At the TM level, Ga_Al in D03-ordered triiron aluminide (1 in 8) shows a density of states within about 0.4 eV of the Fermi energy of 0.931 states/eV per atom, a spin polarization near the Fermi level of -45.10 %, a net spin magnetic moment per cell of 52.41 μB and a largest local magnetic moment (spin contribution) of 2.390 μB.